DFT results

* Nb3W2Mo (P4mm), neutral Mo-on-Nb antisite (next to 4 Mo and 4 W), 24-atom cell: vdW-DF3-opt1 density of states within about 0.4 eV of the Fermi energy 0.612 states/eV per atom
* BaIrO3 (P63mc), (10-10) surface, 9.9 Å film: optB88-vdW (remark: doubtful: it includes the strain energy of another functional's geometry) surface formation energy 0.8 J m-2
* Si2CGe (Cm, monoclinic), (010) surface, 6.6 Å thick film: PET-MAD-S 1.6 (machine-learned potential) surface formation energy 1.3 J m-2
* CoCu3Al4 (P4/mmm): MACE-MPA-0 (machine-learned potential) incompressibility 136 GPa
* Sn2SSe3 (Pmn2_1, orthorhombic), neutral V_Sn (next to 2 S and 4 Se), relative to the pure elements, supercell of 24 atoms: HSE06+D3(BJ) (remark: doubtful: it includes the strain energy of another functional's geometry) formation energy 3.3 eV
* Fe3PtNi2 (P4/mmm), (110) surface, 5.5 Å film: HSE06 net spin moment 1.9 Bohr magnetons per atom
* CuCNS (P6_3mc, hexagonal), Hf_Cu, substitution level 1/8: r²SCAN total spin magnetic moment of the cell 3 μ_B, largest local magnetic moment (spin contribution) 0.537 μ_B
* Zr2MoSi6 (C222, orthorhombic), (001) surface, 20.0 Å thick film: r²SCAN density of states within about 0.2 eV of the Fermi energy 0.365 states/eV per atom